Calculated properties

| crystal | symmetry | system | theory | result |
|---|---|---|---|---|
| (001)-oriented K9Sc6Sb7Se24 surface | C2/m | - | r²SCAN+rVV10 | ionization energy 5.14 eV |
| (10-1)-oriented Eu4ZrN4 surface | C2/c | - | r2SCAN | surface energy per unit area 0.66 J m⁻² |
| Pb2Hf2Ge11O30 | C2/m | - | HSE06 | theoretical band-gap energy 2.67 eV |
| KNa2Cu2AgAs2 | C2/m | neutral vacancy on the Ag sublattice (V_{Ag}), Ag-rich growth conditions | r2SCAN | defect formation enthalpy ΔHf 0.93 eV |